DFT results

crystal  symmetry  theory  refractive index at long wavelengths  electronic permittivity  refractive index at 589 nm  birefringence at long wavelengths  birefringence at 589 nm  Abbe number
triclinic KVHBP₂O₉  P-1  r2SCAN+U shifted to the HSE06 gap  1.63  2.67  1.65  0.054  0.064  45
monoclinic HfSnF₆  C2/m  r2SCAN shifted to the HSE06 gap  1.53  2.33  1.55  0.001  0.001  35
rhombohedral Na₃Tl₃MnCl₈  R-3m  r2SCAN+U+rVV10 shifted to the HSE06 gap  1.83  3.33  1.87  0.070  0.077  26
triclinic (H₃O)PF₆  P-1  r2SCAN+rVV10 shifted to the HSE06 gap  1.39  1.94  1.40  0.026  0.026  150